trigonal CsHgGaF6 in P312, #149 (+4.5% shear strain between [11-20] and [1-100]) was studied in DFT-r2SCAN (remark: doubtful), where its hole effective mass (harmonic mean over directions) equals 9.214 m_0.
Within DFT-r2SCAN, tetragonal Fe6GaTl in P4/mmm, #123 (-0.75% biaxial strain in the (001) plane) is found to have a magnetic moment per atom of 1.9 Bohr magnetons per atom.
YbCl2 in Pnnm (on the lattice of YbBr2) was studied in DFT-HSE06, where its mean NN distance equals 2.819 Å and its ⟨d_NN⟩ (Cl site, 3-fold coordination) equals 2.862 Å.
cubic Ga4As3Sb in P-43m, #215 was studied in DFT (LDA), where its G_VRH equals 38.98 GPa, its Young's modulus (Voigt–Reuss–Hill average) equals 98.38 GPa, its elastic stiffness coefficient c11 equals 105.8 GPa, its elastic stiffness coefficient c12 equals 50.38 GPa, its elastic stiffness coefficient c44 equals 48.98 GPa and its Poisson's ratio from the Hill-averaged bulk and shear moduli equals 0.262.
Within DFT-HSE06, orthorhombic KLaTi2O6 in Amm2, #38 is found to have a calculated band gap E_g of 3.3 eV.
tetragonal CdSnZn2Te4 in I-4, #82 (+0.75% biaxial strain in the (001) plane) was studied in DFT-r2SCAN, where its strain-induced change in total energy equals 0.425 meV atom⁻¹ and its average in-plane stress (tensile positive) equals 0.256 GPa.
Pd6AuAl2 in Fmmm was studied in DFT-r2SCAN, where its E_f equals -0.6 eV/atom.
tetragonal Pt6AgAu in P4/mmm, #123 was studied in WC, where its mean density of states in a window of roughly ±0.2 eV centred on E_F equals 0.942 states/eV per atom.